Simulation summary

Q: What does r²SCAN+rVV10 give for a vacuum-separated ZrO$_{2}$ (211) slab containing 5 cation planes and constructed from the antipolar orthorhombic structure (space group Pbca) (Miller indices referred to a 10.1 × 5.3 × 5.1 Å cell, under -3% biaxial strain, clean surfaces) (remark: not checked against measurements)?
A: The average metal–oxygen bond distance for surface O bonded to 2 cations is 2.00 Å, the mean net Bader charge of surface O coordinated to 2 metal atoms is -1.26 e, the average metal–oxygen bond distance for surface O bonded to 3 cations is 2.15 Å, the mean net Bader charge of surface O coordinated to 3 metal atoms is -1.33 e, the average metal–oxygen bond distance for surface O bonded to 4 cations is 2.18 Å and the mean net Bader charge of surface O coordinated to 4 metal atoms is -1.35 e.

Task: estimate the r²SCAN+rVV10 result for a free-standing (001) film of 10 cation layers cut from rutile (P42/mnm) GeO2 (2×2 cell, with 4 H2O taken up on each face per 78 Å² cell) (remark: not checked against measurements).
Answer: average metal–oxygen bond distance for surface O bonded to 2 cations 1.80 Å, mean net Bader charge of surface O coordinated to 2 metal atoms -1.29 e, mean cation–OH bond distance for 1-fold coordinated OH at the surface 1.78 Å, avg. OH Bader charge (at the surface, bound to 1 cation) -0.60 e, average metal–OH bond length of surface μ_2-OH 1.94 Å and average Bader charge on surface OH groups coordinated to 2 metal atoms -0.63 e